Simulation summary

Task: estimate the r2SCAN ΔSCF on r2SCAN+rVV10 geometries result for a surface Al atom (bonded to 3 N and F; 1.8 Å below the adsorbate-free surface's top heavy atom) beside intact adsorbed acetic acid on AlN(0001) with 0.75 F per top-layer Al atom (coverage 1.00 per nm²) (remark: its lab check passed, but had no case like this; the slab has an unscreened polarization field; a bond of the surface opens).
Answer: Al 2p3/2 XPS shift due to final-state effects, measured from the substrate's own peak 0.29 eV